1. B10 Ta2 Tb3 (P6/mmm, #191): PBE volumetric mass density 9.73 g/cm3, DOS(E_F) 0.17 per eV per atom
2. CsNa5P2 (Immm): LAK volumetric mass density 2.10 g/cm3, decomposition energy (negative if stable) 16 meV per atom
3. B1 Ba2 Fe5 O11 (P3, #143): r²SCAN volumetric mass density 4.96 g/cm3, decomposition energy (negative if stable) 12 meV per atom, crystal binding energy relative to isolated atoms 5.57 eV/atom
4. Ra2MnReO6 (Fm-3m): r²SCAN volumetric mass density 9.23 g/cm3, decomposition energy (negative if stable) 10 meV per atom, crystal binding energy relative to isolated atoms 5.49 eV/atom, DOS(E_F) 0.30 per eV per atom
5. CsK2Ag3Bi2 (R-3m): PBE volumetric mass density 5.61 g/cm3, decomposition energy (negative if stable) -15 meV per atom, crystal binding energy relative to isolated atoms 2.18 eV/atom
6. H3 Lu2 P1 (P-3m1, #164): r²SCAN volumetric mass density 8.79 g/cm3, decomposition energy (negative if stable) 35 meV per atom, crystal binding energy relative to isolated atoms 4.20 eV/atom
7. La3 O12 V4 (Pmmm, #47), no spin: PBE volumetric mass density 5.95 g/cm3, crystal binding energy relative to isolated atoms 6.62 eV/atom, DOS(E_F) 0.43 per eV per atom
8. (C4H6O4)(Br2) (P-1, #2): r2SCAN+D4 volumetric mass density 2.18 g/cm3, decomposition energy (negative if stable) 262 meV per atom
9. alpha-CsHF2 (I4/mcm): r²SCAN volumetric mass density 3.90 g/cm3, decomposition energy (negative if stable) -46 meV per atom, crystal binding energy relative to isolated atoms 3.61 eV/atom; vs measured: density = 3.86 g/cm³ (tetragonal, 298 K)
10. ordered Ga0.5Al1.5O3 (R3, #146): r²SCAN volumetric mass density 4.67 g/cm3, decomposition energy (negative if stable) 10 meV per atom, crystal binding energy relative to isolated atoms 6.06 eV/atom
11. Ag1 Cr1 K1 O4 (Imma, #74): r2SCAN+U volumetric mass density 3.98 g/cm3, decomposition energy (negative if stable) 67 meV per atom
12. Cr3TcO8 (Cmmm): r²SCAN volumetric mass density 5.35 g/cm3, decomposition energy (negative if stable) -31 meV per atom, crystal binding energy relative to isolated atoms 5.37 eV/atom, DOS(E_F) 0.17 per eV per atom
13. C14 CrBe2, no spin: r²SCAN volumetric mass density 4.47 g/cm3, crystal binding energy relative to isolated atoms 3.84 eV/atom, DOS(E_F) 0.363 per eV per atom; vs measured: CrBe2 (P63/mmc): density = 4.245 g/cm³ (X-ray density)
14. Li1 O2 W1 (P-1, #2): r²SCAN volumetric mass density 9.95 g/cm3, decomposition energy (negative if stable) 164 meV per atom, crystal binding energy relative to isolated atoms 5.76 eV/atom
15. LiFeMoO4Cl (P21/m): r2SCAN+U volumetric mass density 3.47 g/cm3, decomposition energy (negative if stable) -5 meV per atom
16. K3 Li1 O4 Si1 (C2, #5): PBE volumetric mass density 2.38 g/cm3, decomposition energy (negative if stable) 16 meV per atom, crystal binding energy relative to isolated atoms 4.47 eV/atom